{"formula": "4H-SiC", "case": "native carbon interstitial, 4H polytype, charge +1, spin 1/2, about C1 symmetry, nucleus: Si with 4 C at 1.83 to 1.88 Å, 2.58 Å from the atom with the most spin, mean of 2 alike", "xc": "PBEsol on HSE06 geometries", "remark": "the isotropic part lacks core polarization", "A_iso(²⁹Si) [MHz]": -70.7, "²⁹Si anisotropic HFCC A_aniso (A∥ = A_iso + 2A_aniso) [MHz]": -7.00}
{"formula": "diamond cubic Si", "sg": "Fd-3m", "case": "Mo on Si's site, charge 0, spin 1, about Td symmetry, nucleus: Si with 3 Si at 2.35 Å and 1 Mo at 2.45 Å, 2.45 Å from the atom with the most spin, mean of 4 alike", "xc": "r²SCAN on HSE06 geometries", "remark": "the isotropic part lacks core polarization", "A_iso(²⁹Si) [MHz]": 31.1, "²⁹Si anisotropic HFCC A_aniso (A∥ = A_iso + 2A_aniso) [MHz]": 1.22}
{"formula": "sinoite (Si2N2O)", "case": "copper-for-silicon substitution, charge 0, spin 3/2, about C1 symmetry, nucleus: Si with 1 O at 1.61 Å and 3 N at 1.71 to 1.77 Å, 3.16 Å from the atom with the most spin", "xc": "DD-PBE0 on HSE06 geometries", "remark": "the isotropic part lacks core polarization", "A_iso(²⁹Si) [MHz]": 8.87, "²⁹Si anisotropic HFCC A_aniso (A∥ = A_iso + 2A_aniso) [MHz]": -0.36}
{"formula": "beta-Si3N4", "sg": "P6_3/m, No. 176", "case": "hydrogen interstitial defect, charge 0, spin 1/2, about C3h symmetry, nucleus: Si with 4 N at 1.73 to 1.74 Å, 3.96 Å from the atom with the most spin, mean of 6 alike", "xc": "HSE06", "remark": "this charge is never the stable one; the isotropic part lacks core polarization", "A_iso(²⁹Si) [MHz]": 0.44, "²⁹Si anisotropic HFCC A_aniso (A∥ = A_iso + 2A_aniso) [MHz]": -0.21}
{"formula": "zinc-blende Si0.5Ge0.5", "case": "pair made of a phosphorus-for-germanium substitution and a missing silicon atom, an ordered alloy, charge -1, spin 1, about C3v symmetry, nucleus: Si with 4 Ge at 2.40 to 2.41 Å, 2.41 Å from the atom with the most spin, mean of 3 alike", "xc": "DD-PBE0 on HSE06 geometries", "remark": "the ground state is unsure; the isotropic part lacks core polarization", "A_iso(²⁹Si) [MHz]": -3.76, "²⁹Si anisotropic HFCC A_aniso (A∥ = A_iso + 2A_aniso) [MHz]": -1.06}
{"formula": "alpha-quartz SiO2", "sg": "P3_221, No. 154", "case": "magnesium-for-silicon substitution, charge -1, spin 1/2, about C1 symmetry, nucleus: Si with 4 O at 1.60 to 1.65 Å, 1.65 Å from the atom with the most spin", "xc": "PBEsol on HSE06 geometries", "remark": "HSE06, which gave the structure, may spread the hole too far; the isotropic part lacks core polarization", "A_iso(²⁹Si) [MHz]": 24.3, "²⁹Si anisotropic HFCC A_aniso (A∥ = A_iso + 2A_aniso) [MHz]": -0.83}
{"formula": "bixbyite In2O3", "sg": "Ia-3", "case": "N on O's site next to Si on In's site, charge +3, spin 1/2, on the In site with 6 O at a mean 2.19 Å, about C1 symmetry, nucleus: Si with 4 O at 1.73 to 1.82 Å and 1 N at 1.79 Å, part of the defect, 1.79 Å from the atom with the most spin", "xc": "PBEsol on HSE06 geometries", "remark": "the isotropic part lacks core polarization", "A_iso(²⁹Si) [MHz]": 23.2, "²⁹Si anisotropic HFCC A_aniso (A∥ = A_iso + 2A_aniso) [MHz]": -0.22}
{"formula": "monoclinic HfO2", "sg": "P2_1/c, No. 14", "case": "pair made of a silicon-for-hafnium substitution and a missing oxygen atom, charge +1, spin 1/2, on the O site with 3 Hf at a mean 2.08 Å, about C1 symmetry, nucleus: Si with 4 O at 1.67 to 1.72 Å, part of the defect, 3.33 Å from the atom with the most spin", "xc": "DD-PBE0 on HSE06 geometries", "remark": "this charge is never the stable one; the isotropic part lacks core polarization", "A_iso(²⁹Si) [MHz]": 2.08, "²⁹Si anisotropic HFCC A_aniso (A∥ = A_iso + 2A_aniso) [MHz]": -0.40}